Computed values

In experiments on PbI2 (2H, P-3m1), the electronic permittivity is 6.1 (in the basal plane). When 12R-PbI2 [R-3m] is calculated with r²SCAN, the electronic permittivity by r2SCAN is 5.60.